{"formula": "VZrSi4", "sg": "P2, no. 3", "xc": "PBEsol", "density of states within about 0.4 eV of the Fermi level [states/eV per atom]": 0.352}
{"formula": "In5Cu6Ag", "sg": "P3m1, no. 156", "case": "under 4 GPa", "xc": "PBEsol", "density of states within about 0.4 eV of the Fermi level [states/eV per atom]": 0.338}
{"formula": "NbHf3S8", "sg": "I-42m, no. 121", "xc": "LDA", "remark": "doubtful", "density of states within about 0.4 eV of the Fermi level [states/eV per atom]": 0.347}
{"formula": "NbTi5O12", "sg": "C2/m", "case": "-0.8% biaxial strain in the (001) plane", "xc": "PBE", "remark": "doubtful: the average over energy may be far from the value at the Fermi level itself, and can even change the other way", "density of states within about 0.4 eV of the Fermi level [states/eV per atom]": 0.276}